- Fe2AuBr8 (C2/m): r2SCAN+U+rVV10 distance to the next valence band of its spin 0.03 eV
- Cs2RbUF8 (I-4m2): r2SCAN+U distance to the next valence band of its spin 2.07 eV, distance to the valence top of the other spin 2.10 eV
- Rb2Tb2PuS6 (C2/m): r2SCAN+rVV10 distance to the next valence band of its spin 0.25 eV
- LaCrO4 (I41/amd): r2SCAN+U distance to the next valence band of its spin 2.23 eV
- Co2Nb2O7 (C2/m): r2SCAN+U distance to the next valence band of its spin 0.06 eV
- lizardite-type Co3Si2O5(OH)4 (P31m): r2SCAN+U+rVV10 distance to the next valence band of its spin 0.00 eV
- Cu3O2(BO3) (P2_1/c): DFT (r2SCAN) distance to the next valence band of its spin 0.02 eV
- HgMnS2 (R-3m): DFT (r2SCAN) distance to the next valence band of its spin 0.00 eV